Computed values

| Crystal | Space group | System | Functional | Remark | Surface energy γ [J/m^2] |
|---|---|---|---|---|---|
| GaNbO4 | C2/m | (100) surface, 17.9 Å film | PBEsol | - | 1.27 |
| Li2CdZnP2 | No. 160 | (11-20) facet, film thickness 4.2 Å | WC | - | 0.65 |
| InAlN2 | No. 156 | (11-20) facet, film thickness 8.3 Å | PBE | doubtful: it includes the strain energy of another functional's geometry | 1.25 |
| PdAuSn8 | No. 21 | (010) facet, film thickness 11.6 Å | PBEsol | - | 0.46 |
| AlBN2 | P3m1 | (11-20) surface, 8.6 Å film | PBEsol | - | 1.07 |
| MgCdZnO3 | No. 156 | (11-20) facet, film thickness 8.4 Å | MACE-MPA-0+D3(BJ) (machine-learned potential) | - | 1.15 |
| TiGeSi | C2/c | (001) surface, 4.3 Å film | PET-OMAD-S (machine-learned potential) | - | 1.68 |
| SrAgNiAs2 | No. 119 | (100) facet, film thickness 6.4 Å | PBE | doubtful: it includes the strain energy of another functional's geometry | 0.69 |